formula  symmetry  system  functional  remark  result
V_In + 3H near the interface of a-Al2O3 on bixbyite In2O3(001)  -  3.7 Å from interface 1, on the bixbyite In2O3 side  r2SCAN  one site in one model; not checked against measurements  ΔE_pass (vs. molecular H2, E_F at bixbyite In2O3 midgap, negative if exothermic) -8.02 eV
gas-phase reaction TaF5(NH3) → TaF5 + NH3  -  -  PBE0-D3(BJ)  not checked against measurements  DH_298 (bond dissociation enthalpy) 123.2 kJ/mol; ΔrS(298 K, 1 bar) 140 J/(mol K)
silylation channel of the gas-phase Rh(CH2CHCH2)(CO)2 + SiH4 reaction leading to Rh(SiH3)(CO)2 + CH3CHCH2  -  -  PW6B95-D3(BJ)//ωB97X-D3(BJ)  not checked against measurements  enthalpy change at 298 K from the separated reactants to the singlet activated complex of step 2 of 2 58.5 kJ/mol
third transition state in the aqueous cleavage of the Si-Si bond of SiH-Si across the dimer of a nine-atom cage cut from Si(100) and capped with H (a cluster model of silicon) by OH⁻  -  3 further explicit waters, etchant at 1 mol/L, associative path; at this point: H transfer  ωB97M-V/SMD//B3LYP-D4  -  IAO atomic charge at the Si centre 0.70 e; IAO charge q(Si) of the leaving atom -0.18 e
amorphous In-Ga-Zn oxide (In:Ga:Zn = 1:4:1)  -  O atom (bonded to 1 In and 2 Ga; 2.76 Å from the defect) at an O vacancy holding two H (charge +2; as one H on metal and a hydroxyl; the missing O was bonded to 1 In and 2 Ga; nearest metals Ga at 1.6 Å, Ga at 2.0 Å, In at 2.6 Å, Ga at 3.2 Å and Ga at 3.3 Å)  HSE06 on r²SCAN geometries  such values missed their lab check; a learned potential made the glass  electric quadrupole coupling constant C_Q of the O-17 nucleus 5.59 MHz
free-standing Al2O3(100) (θ parent phase, C2/m, thickness of 4 cation layers)  -  indexed with a = 11.8 Å, b = 2.9 Å, c = 5.6 Å, no adsorbates  r²SCAN+rVV10  this method missed its lab check  interlayer relaxation between cation layers 1 and 2 relative to the bulk (numbered from the surface, averaged over both faces) -0.1 %; interlayer relaxation between cation layers 2 and 3 relative to the bulk (numbered from the surface, averaged over both faces) -1.5 %
the gas-phase oxidative addition Rh(acac)(cod) + H2 → RhH2(acac)(cod)  -  acac: acetylacetonate, cod: 1,5-cyclooctadiene  PBE0-D3(BJ)//ωB97X-D3(BJ)  the same calculation in ωB97M-V missed its lab check on transition metals' reaction enthalpies; a species has a lower, rearranged form  ΔH_rxn at 298 K 57.8 kJ/mol
amorphous InGaZnO_x (In/Ga/Zn molar ratio 2/1/3)  -  Ga atom (bonded to 3 O; to 4 O without the defect; 1.34 Å from the defect) at an O vacancy holding one H (charge -1; as H on metal; the missing O was bonded to 1 In, 2 Ga and 1 Zn; nearest metals Ga at 1.3 Å, In at 1.7 Å, Zn at 2.7 Å, Ga at 3.1 Å and Zn at 3.3 Å)  HSE06 on r²SCAN geometries  such values missed their lab check; a learned potential made the glass; metals trap two of the electrons, and in HSE06 such forms are almost never as stable as charge +1  ⁷¹Ga quadrupolar coupling constant C_Q 17.8 MHz
fluorite-type Ga2Au  -  -  TASK  not checked against measurements  specific Sharvin conductance, (001) plane 0.670 ×10¹⁵ S/m²; specific Sharvin conductance, (110) plane 0.668 ×10¹⁵ S/m²; specific Sharvin conductance, (111) plane 0.694 ×10¹⁵ S/m²; ⟨G/A⟩ in the ballistic limit, averaged over all plane normals 0.677 ×10¹⁵ S/m²
hydrogen-terminated Si(110) surface  -  reaction CH3(g) + H* → CH4(g) (abstraction by a radical) at a surface Si atom, 1.25 nm² supercell  HSE06-D3(BJ)//r²SCAN+rVV10  not checked against measurements  initial-state adsorption energy ΔE_ads (negative if energetically favourable) -0.13 eV; net energy change from isolated reactants to isolated products -1.31 eV; reaction energy from isolated reactants to adsorbed products (before desorption) -1.44 eV; ΔE_des (gaseous product) 0.13 eV
gaseous OsO2  -  name: osmium dioxide  PBE0-D3(BJ)//ωB97X-D3(BJ)  the singlet is spin-contaminated, so the true gap is probably about twice this  singlet–triplet splitting ΔE_ST (singlet minus triplet, no ZPE) 0.26 eV
reaction Ti(Cp)* → Ti(cyclo[CCHCHCHCH])* + H* on Al-terminated Al3Ti(110)  -  -  rev-vdW-DF2  this method missed its lab check  activation energy from the adsorbed reactant 1.70 eV
gas-phase dissociative electron attachment e⁻ + SeHEt → SeEt + H⁻  -  -  ωB97M-V//ωB97X-D3(BJ)  not checked against measurements  thermochemical threshold E_th(0 K) 2.40 eV
electron-induced loss of a singly charged fluorine cation from gas-phase ReO2F3 leaving neutral ReO2F2 and 2 free electrons  -  -  r²SCAN-D4//ωB97X-D3(BJ)  not checked against measurements  thermochemical threshold E_th(0 K) 21.96 eV
Y/Ta co-substituted Pca2₁ HfO2 (Y on 3.12% of cation sites, Ta on 3.12% of cation sites)  -  stress-free, one Hf30YTaO64 SQS, homogeneous ferroelectric reversal along the tetragonal-mediated path  r²SCAN+rVV10  not checked against measurements  transition-state energy for polarization switching, relative to the initial polar state 78.2 meV per formula unit; energy difference between the reversed and initial states at fixed dopant positions -1.7 meV per formula unit; P_s along c (ΔP/2) 53.8 μC/cm²
a single Mo adatom on one layer of pseudomorphic Ag on Mo(110)  -  -  r²SCAN+rVV10  the clean slab's structure differs between functionals; the added element's arrangement is assumed  nearest Ag neighbor distance at the minimum-energy binding site 2.79 Å; elevation above the unadsorbed surface's outermost atom at the energetically lowest site 2.15 Å; Bader charge at the preferred adsorption site 0.39 e; magnitude of the adatom's Hirshfeld magnetic moment (spin only) at the lowest-energy site 4.47 μB
wurtzite AlN alloyed with Zn and Si at 4.17% and 4.17% of the cation sites, respectively  -  fully relaxed, single Al44Zn2Si2N48 SQS  LDA  the same calculation in HSE06 missed its lab check  computed E_g (counting any defect levels) 4.0 eV
amorphous InGaZnO4 of low density (4.75 g/cm³)  -  O atom (bonded to 2 In and 1 Ga; 3.77 Å from the defect) at an O vacancy holding one H (charge -1; as H on metal; the missing O was bonded to 2 In and 1 Zn; nearest metals Zn at 1.8 Å, In at 2.3 Å, In at 2.3 Å, Ga at 3.2 Å and Ga at 3.7 Å)  HSE06 on r²SCAN geometries  such values missed their lab check; a learned potential made the glass; metals trap two of the electrons, and in HSE06 such forms are almost never as stable as charge +1  electric quadrupole coupling constant C_Q of the O-17 nucleus 4.93 MHz
a-Si:H with 10 at.% H (H12Si108 model)  -  reaction Si-Si + H2O → Si-OH + H-Si of one molecule with one Si-Si bond, at one 2.45 Å bond picked for a low transition state, with the attacked Si bonded to 1 H and 3 Si, and the leaving Si to 4 Si at angles of 109°, 119° and 122° to the bond, before the molecule comes  r²SCAN+rVV10  a learned potential made the glass  net charge on the attacked Si by Bader partitioning 0.44 e; net atomic charge of the leaving Si from Bader analysis 0.04 e
Zr3AlN  Cmcm  r2SCAN structure, axes a < c < b  PBEsol  -  v_F (Fermi-surface average) 4.07 ×10⁵ m/s
single gas-phase pair of neutral P and S atoms  -  lowest electronic state found, positive when S carries the partial positive charge  scalar-relativistic r²SCAN  -  dipole at 0.125 Å internuclear separation -0.41 D; dipole at 0.15 Å internuclear separation -0.60 D; dipole at 0.2 Å internuclear separation -0.36 D; dipole at 0.25 Å internuclear separation 0.49 D; dipole at 0.3 Å internuclear separation 0.27 D; dipole at 0.35 Å internuclear separation 0.20 D
amorphous InGaZnO_x (In/Ga/Zn molar ratio 2/1/2)  -  O atom (bonded to 1 In and 3 Ga; 3.28 Å from the defect) at interstitial H (charge -1; as H on metal; nearest metals In at 1.8 Å, In at 2.0 Å, In at 3.0 Å, Ga at 3.0 Å and Zn at 3.2 Å)  HSE06 on r²SCAN geometries  such values missed their lab check; a learned potential made the glass; usually not the lowest form at this charge  electric quadrupole coupling constant C_Q of the O-17 nucleus -1.92 MHz
Si0.5Ge0.5(100)-(2×1), with one Cl on each dimer atom  -  etch step (*Si)GeCl3 + *Si-Cl → *Si-*Si + GeCl4(g), where the two that stay were already bonded before the step (GeCl4 leaving, with a neighbour's Cl; once the site has reacted with 2 Cl2), at a site where one Ge atom starts bonded to Cl at 2.17, Cl at 2.17, Cl at 2.17, Si at 2.52 Å, 1.22 nm² cell  rev-vdW-DF2//r²SCAN+rVV10  not checked against measurements; includes the strain of a crowded layer; one random arrangement of the alloy  ΔE_r to the separated products at the best site found 0.03 eV; surface reaction energy before product desorption -0.13 eV
heterostructure of SiO2 on 4H-SiC with (11-20) substrate orientation  -  Si atom (bonded to 4 C at 1.78 to 1.90 Å; bonded to the added C; 5.1 Å into the 4H-SiC from the interface) at interstitial C (charge 0; spin moment 2 μB; 6.4 Å into the 4H-SiC from the interface) in a stack  PBEsol ΔSCF on HSE06 geometries  atoms' shifts narrowly missed their lab check; one small model of the interface; the mean of any spin-split line; the frozen core made Si's shifts 12% too large in test molecules  ΔE_B(Si 2p) relative to the same atom in the defect-free system -0.35 eV
monoclinic zirconia  P2_1/c  substitutional Ti impurity at the Zr site (Ti_Zr), lowest-energy configuration for each charge state  DD-r²SCAN  not checked against measurements  relaxation volume of the defect with charge 0 -5.4 Å3; dE_f/dε for biaxial strain in the (001) plane, tension positive, q = 0 122 meV/%; ∂E_form/∂ε for [100] uniaxial loading with free lateral relaxation, tensile strain positive, charge 0 31 meV/%
N atom transfer from adsorbed CH2C(CH)N to the Al-terminated θ-CuAl2(001) surface, leaving CH2CCH*  -  -  harmonic transition-state theory on optB88-vdW//rev-vdW-DF2  the same calculation in rev-vdW-DF2 missed its lab check on barriers  lg(k_rev/s⁻¹) at 300 °C, site-normalised, unit coverages -4.3
gas-phase reaction Y(iPr-fmd)3 + HF → YF(iPr-fmd)2 + HiPr-fmd  -  iPr-fmd: N,N'-diisopropylformamidinato  ωB97M-V//PBE0-D3(BJ)  not checked against measurements  enthalpy of reaction at 298 K -16.6 kJ/mol; ΔG_r at 298 K and 1 bar -43 kJ/mol; ΔG_r at 500 K and 1 bar -64 kJ/mol; ΔG_r at 700 K and 1 bar -84 kJ/mol
4H-silicon carbide  -  substitutional Pt impurity at the C site (Pt_C), at the 2a Wyckoff position with 4 Si nearest neighbours, average distance 1.89 Å  DD-RSH-CAM  a charge may not be stable  minimum stable charge state -1 e
amorphous InGaZnO_x (In/Ga/Zn molar ratio 1/3/6)  -  O atom (bonded to 4 Zn; 2.96 Å from the defect) at an O vacancy holding two H (charge 0; as two H on metals; the missing O was bonded to 1 Ga and 3 Zn; nearest metals Ga at 1.9 Å, Zn at 2.0 Å, Zn at 2.0 Å, Zn at 2.3 Å and Ga at 3.4 Å)  HSE06 on r²SCAN geometries  such values missed their lab check; a learned potential made the glass  electric quadrupole coupling constant C_Q of the O-17 nucleus -3.37 MHz
amorphous HfO2 surface at a coverage of 6.7 OH per nm²  -  C atom (bonded to 3 H and C; one of 2 alike) of intact adsorbed acetylacetone (enol), coverage = 0.84/nm2  r²SCAN ΔSCF on r²SCAN+rVV10 geometries  its lab check passed, but had no case like this; one small patch, and a learned potential made the glass  C 1s core-electron binding energy (CEBE) from the adsorbate-free substrate's vacuum level on a scale anchored to one measured line 289.95 eV
amorphous InGaZnO_x (In/Ga/Zn molar ratio 1/1/2)  -  Ga atom (with a share of the trapped electrons; neighbours O at 1.86, 1.93 and 1.99 Å; nearest metal Zn at 2.39 Å; 4.5 Å from the defect) at an O vacancy holding one H (charge -1; as H on metal; the missing O was bonded to 1 Ga and 2 Zn; nearest metals Zn at 1.6 Å, Zn at 1.9 Å, Ga at 2.0 Å, Zn at 2.9 Å and Ga at 3.3 Å)  r2SCAN  such values missed their lab check; a learned potential made the glass; it may ionize in a larger cell; metals trap two of the electrons, and in HSE06 such forms are almost never as stable as charge +1  ⁷¹Ga quadrupolar coupling constant C_Q -27.8 MHz; η (EFG) 0.32
methylated amorphous SiO2 with 2.8 Si-CH3/nm² and 1.4 OH/nm² (model of SiOCH)  -  RuO4 adsorbed on a full inhibitor layer of pivalic acid (bound by tBuCOOH + OH* → C5H9O2* + H2O; 0.7 per nm²), 1.45 nm² supercell  ωB97M-V//r²SCAN+rVV10  not checked against measurements; one patch of a glass that a learned potential made; the slab may have a lower form  adsorption energy of the intact molecule, negative when bound -0.60 eV